Computed values

Q: What does transition-state theory on ωB97M-V//r2SCAN+rVV10 give for H2O adsorbed on a full inhibitor layer of trimethoxy(phenyl)silane (bound by SiPh(OMe)3 + H* → SiC8H11O2* + CH4O; 2.1 per nm²) on a-SiO₂ with a surface OH coverage of 4.1 per nm² (A = 1.45 nm² per cell) (remark: r2SCAN+rVV10 missed its lab check on layers' densities and losses; one patch of a glass that a learned potential made; the slab has a lower form)?
A: The Arrhenius activation energy of molecular desorption (250 °C) is 0.59 eV, the log10 of the rate constant of molecular desorption in s⁻¹ (150 °C) is 9.5, the log10 of the rate constant of molecular desorption in s⁻¹ (250 °C) is 10.9, the log10 of the rate constant of molecular desorption in s⁻¹ (350 °C) is 11.8 and the log10 of the rate constant of molecular desorption in s⁻¹ (450 °C) is 12.4.